formula & symmetry & system & theory & result & lab value \\
\hline
LiAg2VS3Se & #8 & - & DFT-PBEsol & cell length a 8.118 Å; cell parameter along the b axis 8.303 Å; c-axis length 6.126 Å; mass density 3.612 g/cm³; average distance from each atom to its closest neighbor 2.309 Å; β (conventional cell) 92.17 degrees & - \\
Pt2NiPdGe2 & P-4m2 & - & DFT-PBEsol & cell length a 3.679 Å; c-axis length 6.330 Å; mass density 13.58 g/cm³; average distance from each atom to its closest neighbor 2.425 Å & - \\
AuCuFe2O4 & #187 & (0001)-plane biaxial strain: +2.4% & DFT-r2SCAN & cell length a 3.104 Å; c-axis length 11.77 Å; mass density 7.375 g/cm³; average distance from each atom to its closest neighbor 1.965 Å; distance from gold to the closest atom in its first coordination shell 2.048 Å; distance from Au to its farthest first-shell neighbor 2.048 Å & - \\
Pd8SbP2 & #12 & - & DFT-r2SCAN & cell length a 7.371 Å; cell parameter along the b axis 10.82 Å; c-axis length 4.388 Å; mass density 10.16 g/cm³; average distance from each atom to its closest neighbor 2.410 Å; β (conventional cell) 104.8 degrees & - \\
KRhSe2 & #166 & under uniaxial strain of -1% in the [0001] direction & DFT-HSE06 & cell length a 3.836 Å; c-axis length 21.29 Å; mass density 5.508 g/cm³; average distance from each atom to its closest neighbor 2.696 Å; distance from selenium to the closest atom in its first coordination shell 2.518 Å; distance from Se to its farthest first-shell neighbor 2.518 Å & - \\
Ti5C2N3 & #71 & - & DFT-r2SCAN & cell length a 3.020 Å; cell parameter along the b axis 4.268 Å; c-axis length 15.10 Å; mass density 5.210 g/cm³; average distance from each atom to its closest neighbor 2.118 Å; distance from titanium to the closest atom in its first coordination shell 2.111 Å & - \\
SiHI3 & #173 & external pressure of 2 GPa & HSE06+D3 & cell length a 7.159 Å; c-axis length 7.108 Å; mass density 4.314 g/cm³; average distance from each atom to its closest neighbor 2.036 Å; mean first-shell distance ⟨R⟩ for the I site 2.417 Å & - \\
Sc5SiTe4 & #87 & (001)-plane biaxial strain: +3% & DFT-r2SCAN & cell length a 9.523 Å; c-axis length 5.712 Å; mass density 4.893 g/cm³; average distance from each atom to its closest neighbor 2.749 Å; distance from scandium to the closest atom in its first coordination shell 2.615 Å; distance from Sc to its farthest first-shell neighbor 3.371 Å & - \\
M-Nb2O5 & I4/mmm & - & DFT-r2SCAN & cell length a 20.46 Å; c-axis length 3.802 Å; mass density 4.438 g/cm³; average distance from each atom to its closest neighbor 1.858 Å & a = 20.44 Å (M, single crystal, single-crystal X-ray diffraction), density 4.4 g/cm³ (M, X-ray density) \\
Fe3Co2 & #164 & (0001)-plane biaxial strain: -1.5% & DFT-PBEsol & cell length a 3.799 Å; c-axis length 4.805 Å; mass density 7.893 g/cm³; average distance from each atom to its closest neighbor 2.325 Å; distance from iron to the closest atom in its first coordination shell 2.321 Å; distance from Fe to its farthest first-shell neighbor 2.784 Å & - \\
Sc2InO & #166 & external pressure of 4.5 GPa & DFT-r2SCAN & cell length a 3.240 Å; c-axis length 21.40 Å; mass density 5.652 g/cm³; average distance from each atom to its closest neighbor 2.419 Å; distance from scandium to the closest atom in its first coordination shell 2.217 Å; distance from Sc to its farthest first-shell neighbor 2.217 Å & - \\
MgYNi4 & F-43m & - & DFT-PBEsol & cell length a 6.905 Å; mass density 7.020 g/cm³; average distance from each atom to its closest neighbor 2.567 Å & a = 7.023 Å (C15b, 298 K, phase in as-cast multiphase alloy, some Cu on Ni sites, XRD Rietveld refinement) \\